Simulation summary

monoclinic NaC2O2 in P21/c, No. 14, Na-site K, 1 of 8 replaced by PBEsol => computed widest gap near the Fermi level 2.460 eV, computed gap between filled and empty levels 2.460 eV
trigonal NaAcFeH6 in P3m1, No. 156 by HSE06 => computed widest gap near the Fermi level 2.939 eV, computed gap between filled and empty levels 2.939 eV
6H-Ba3SrTa2O9, O-site N (5-fold site), 1 of 18 replaced by r²SCAN => computed widest gap near the Fermi level 2.158 eV, computed gap between filled and empty levels 1.186 eV
triclinic Nb3Ni5Sb5 in P1, No. 1, Nb-site Ti (site 1 of 2), 1 of 6 replaced by PBEsol => computed widest gap near the Fermi level 0.425 eV, computed gap between filled and empty levels 0.000 eV
MnHfF6 in Fm-3m, Y substituting for Hf, 1 in 4 by PBEsol => computed widest gap near the Fermi level 1.968 eV
tetragonal GaNbO4 (gallium niobate) in I41md, No. 109 by r²SCAN => computed widest gap near the Fermi level 2.376 eV, computed gap between filled and empty levels 2.376 eV
LiNbO3-type zinc metagermanate, Ge-site Rh, x_Rh = 25% by TASK => computed widest gap near the Fermi level 2.016 eV, computed gap between filled and empty levels 0.000 eV
orthorhombic InAl4PAs4 in Imm2, No. 44, Al-site Ga (site 2 of 4), 1 of 20 replaced by HSE06 => computed widest gap near the Fermi level 1.982 eV, computed gap between filled and empty levels 1.982 eV